DFT results

Ba3SnP3 (space group P21/c); r2SCAN+rVV10 shifted to the HSE06 gap; long-wavelength index of refraction: 3.04; electronic part of the relative permittivity (ε_el): 9.24; index of refraction n for 589 nm light: 3.37; double refraction at long wavelengths: 0.037; birefringence (λ = 589 nm): 1.294; photon energy at which the direct absorption coefficient reaches 1 μm⁻¹: 1.42 eV
Ca3(BO3)2 (space group P-1); r²SCAN; elastic stiffness constant C24: -18.9 GPa; elastic stiffness constant C25: 6.2 GPa; elastic stiffness constant C26: -25.6 GPa; elastic stiffness constant C34: 3.7 GPa; elastic stiffness constant C35: -3.8 GPa; elastic stiffness constant C36: 1.1 GPa
Mg3Ni2In7 (space group Cmmm); r²SCAN; interband ε_2 at 0.5 eV: 129; interband ε_2 at 0.75 eV: 84; interband ε_2 at 1 eV: 47; interband ε_2 at 1.25 eV: 31; interband ε_2 at 1.5 eV: 26; interband ε_2 at 2 eV: 21
CaNi2SiAs (space group I4mm); r²SCAN; ħω_p: 4.41 eV; root mean square (RMS) electron velocity on the Fermi surface: 4.34 ×10⁵ m/s; product of resistivity and mean free path: 11.9 ×10⁻¹⁶ Ω m²; minimum plasma frequency: 4.17 eV; largest principal plasma frequency: 4.87 eV; resistivity–mean free path product along the best axis: 11.1 ×10⁻¹⁶ Ω m²
Sr2YMn2O7 (space group P21/m); r2SCAN+U; calculated bandgap energy: 0.00 eV
Zr6Ni20P13 (space group P-6); r²SCAN; C_abs/V of a small sphere in water (400–700 nm): 15 μm²/μm³; C_abs/V of a small sphere in water (700–1350 nm): 5.5 μm²/μm³
ordered Zr0.5Ti0.5Zn2 (space group F-43m); r²SCAN; bulk modulus B_0: 116 GPa
LaAu6Al4 (space group P-6m2); r²SCAN; shortest Au–Al bond length: 2.55 Å; shortest La–Au bond length: 3.30 Å
TaNb14Ga (space group P4/mmm); r²SCAN; average net Bader charge per Ta atom: -0.12 e; average net Bader charge per Nb atom: 0.07 e; average net Bader charge per Ga atom: -0.88 e
MgMnIr2 (space group P4/mmm), 193Ir Mössbauer spectrum; r²SCAN; Ir Mössbauer isomer shift with respect to iridium metal: 0.07 mm/s
C40H28MnN2O6 (space group P-1); r2SCAN+rVV10; nitrogen 2p occupation number per atom: 3.2; centre of gravity of the occupied N 2p states with respect to the top of the valence band: -5.52 eV; hydrogen 1s occupation number per atom: 0.6; centre of gravity of the occupied H 1s states with respect to the top of the valence band: -7.27 eV; manganese 3d occupation number per atom: 5.2; centre of gravity of the occupied Mn 3d states with respect to the top of the valence band: -1.89 eV
BaCrPu2N4 (space group Cmcm); r²SCAN; electronic density of states N(E_F) with SO coupling: 0.51 per eV per atom
MnPd2Ag (space group P4/mmm); r²SCAN; elastic stiffness constant C11: 190 GPa; elastic stiffness constant C12: 87.4 GPa; elastic stiffness constant C13: 129 GPa; elastic stiffness constant C33: 165 GPa; elastic stiffness constant C44: 71.1 GPa; elastic stiffness constant C66: 48.4 GPa
La2Pd3AlGe4 (space group P-4m2); r²SCAN; volumetric mass density: 7.74 g/cm³
ScCd2Sn (space group P4/mmm); r²SCAN; principal component of the electric field gradient at the tin site: 21.6 ×10²¹ V/m²; η of the EFG at Sn: 0.00
BaSrAu (space group Pbca); r²SCAN; V/N: 40.6 Å3/atom
Sr2NiHfS5 (space group Cmc21); r²SCAN; elastic stiffness constant C44: 21.4 GPa; elastic stiffness constant C55: 29.9 GPa; elastic stiffness constant C66: 30.1 GPa
Ti6RuSb2 (space group P-62m); r²SCAN; ħω_p: 2.18 eV; root mean square (RMS) electron velocity on the Fermi surface: 2.08 ×10⁵ m/s; product of resistivity and mean free path: 27.0 ×10⁻¹⁶ Ω m²; minimum plasma frequency: 1.32 eV; largest principal plasma frequency: 3.27 eV; resistivity–mean free path product along the best axis: 14.7 ×10⁻¹⁶ Ω m²
K2MoF6 (space group P-3m1); r2SCAN+U; abs(C_Q) for Mo: 10.7 MHz; position of the highest-frequency peak in the molybdenum NQR spectrum: 3.21 MHz; principal component of the electric field gradient at the fluorine site: 7.36 ×10²¹ V/m²; η of the EFG at F: 0.34
YHf2P3 (space group Immm); r²SCAN; C_abs/V of a small sphere in water (400–700 nm): 16 μm²/μm³; C_abs/V of a small sphere in water (700–1350 nm): 13 μm²/μm³
Zr2TaFe8Al (space group R3m); r²SCAN; aluminum 3p occupation number per atom: 2.6; normalized first moment of the occupied Al 3p projected density of states about E_F: -3.27 eV
Ba2GeTe5 (space group Cm); r2SCAN+rVV10; bulk modulus B_0: 25 GPa
ScRhPdZn (space group F-43m); r²SCAN; real part of the dielectric function at 633 nm: -3.7; imaginary part of the dielectric function at 633 nm: 16
Sc3WO7 (space group C2221); r2SCAN+U; magnetic moment: 0.00 μ_B/atom
C16H28Cl2N4PdS2 (space group P-1); r2SCAN+rVV10; elastic stiffness constant C44: 3.8 GPa; elastic stiffness constant C55: 3.4 GPa; elastic stiffness constant C66: 7.9 GPa; elastic stiffness constant C14: -0.5 GPa; elastic stiffness constant C15: -2.1 GPa; elastic stiffness constant C16: -5.4 GPa
Mg6ZrO8 (space group Fm-3m); r²SCAN; energy spacing of the two uppermost valence bands: 0.00 eV
LaTi3O7 (space group P21/m); HSE06; calculated bandgap energy: 1.31 eV
K2Ac2RhO7 (space group R-3c); r²SCAN; m_e* (DOS): 8.6 m_0; electron effective density of states (Nc) at 300 K: 6.4e+20 cm^-3; energy separation to the next conduction band of the same spin: 0.00 eV; hole effective mass: 3.6 m_0; valence-band density-of-states effective mass: 3.8 m_0; effective density of states in the valence band at 300 K: 1.9e+20 cm^-3
CuCoGeS4 (space group Imma); r²SCAN; abs(C_Q) for Co: 14.0 MHz; position of the highest-frequency peak in the cobalt NQR spectrum: 2.81 MHz; principal component of the electric field gradient at the germanium site: -3.19 ×10²¹ V/m²; η of the EFG at Ge: 0.11; abs(C_Q) for Ge: 15.1 MHz; position of the highest-frequency peak in the germanium NQR spectrum: 2.52 MHz
ordered AuIn0.5Al1.5 (space group P-4m2); r²SCAN; average net Bader charge per Au atom: -2.88 e; average net Bader charge per In atom: 0.50 e; average net Bader charge per Al atom: 1.75 e
Ca2RuP4 (space group Pbca), Mössbauer signal from 99Ru nuclei; r²SCAN; Ru Mössbauer isomer shift with respect to ruthenium metal: -0.37 mm/s; quadrupolar coupling constant at the Ru nucleus: 0.93 mm/s; principal component of the electric field gradient at the ruthenium site: 12.0 ×10²¹ V/m²; η of the EFG at Ru: 0.14
Ca(N2H4)2(BH4)2 (space group C2/m); r2SCAN+rVV10; K/μ: 2.22; compressional wave velocity: 5.19 km/s; shear wave velocity: 2.75 km/s; average sound velocity: 3.08 km/s; T_Debye: 461 K; κ_L,min: 1.5 W/(m K)